| Formula | Case | Theory | Remark | Result |
|---|---|---|---|---|
| amorphous-phase HfF$_4$ | reaction Hf(PMe3)* + PMe3(g) → Hf(PMe3)2* at a top Hf atom (originally bonded to 6 F), 1.39 nm² cell | HSE06-D3(BJ)//r²SCAN+rVV10 | not checked against measurements; a state may be metastable; one site of one small amorphous model | reaction energy for uptake of the ligand -0.54 eV |
| unsupported (110) nanosheet comprising 8 cationic layers of orthorhombic Pca21-ZrO$_2$ | polar axis c, with 1 × (O replaced by 2 F) on each face per 37 Å² cell | r²SCAN+rVV10 | the same calculation in HSE06 missed its lab check; the k-mesh can miss a band edge | ionization energy (IE) from the bulk VBM to the mean vacuum level of the two faces 8.22 eV |